Formula  Symmetry  Method  Result
C6H7ClINO4  P-1, triclinic  r2SCAN+rVV10  average partial charge on carbon by Bader partitioning 0.01 e; average partial charge on hydrogen by Bader partitioning 0.27 e; average partial charge on oxygen by Bader partitioning -1.05 e; average partial charge on nitrogen by Bader partitioning -1.16 e; average partial charge on iodine by Bader partitioning 0.14 e; average partial charge on chlorine by Bader partitioning 3.31 e
Ca2Ni6GeC  R-3m, rhombohedral  DFT (r2SCAN)  nickel 3d occupation number per atom 8.9; centroid of the occupied Ni 3d PDOS (E_F = 0) -2.00 eV; germanium 4s occupation number per atom 1.5; centroid of the occupied Ge 4s PDOS (E_F = 0) -9.78 eV; germanium 4p occupation number per atom 3.6; centroid of the occupied Ge 4p PDOS (E_F = 0) -3.71 eV
La2Pt4ZnAs3  P-4m2  DFT (r2SCAN)  La-5d N(E_F) per eV per La atom 0.58; La-4f N(E_F) per eV per La atom 0.11; Pt-5d N(E_F) per eV per Pt atom 0.28; Zn-3d N(E_F) per eV per Zn atom 0.011; As-4s N(E_F) per eV per As atom 0.046; As-4p N(E_F) per eV per As atom 0.30
RbNpO3  Pm-3m, cubic  DFT (r2SCAN)  net magnetic moment μ 0.40 Bohr magnetons per atom
Y2Zn3  Immm, orthorhombic  DFT (r2SCAN)  resistivity × MFP, worst axis 23.9 ×10⁻¹⁶ Ω m²
Pd4CuAg4  I4/mmm  DFT (r2SCAN)  magnitude of the Cu quadrupole coupling constant 7.63 MHz; highest Cu NQR frequency 3.82 MHz; principal component of the electric field gradient at the silver site 2.22 ×10²¹ V/m²; silver electric field gradient (EFG) asymmetry parameter 0.93
La2GaGe3  Fmmm, orthorhombic  DFT (r2SCAN)  plasma frequency 3.77 eV; RMS Fermi velocity 5.50 ×10⁵ m/s; ρ_0λ product 20.3 ×10⁻¹⁶ Ω m²; minimum plasma frequency 3.32 eV; maximum plasma energy ħω_p 4.46 eV; product of resistivity and electron mean free path along the most favourable axis 16.0 ×10⁻¹⁶ Ω m²
CsNa2TiBr6  P1, triclinic  r2SCAN+U+rVV10  net magnetic moment μ 0.10 Bohr magnetons per atom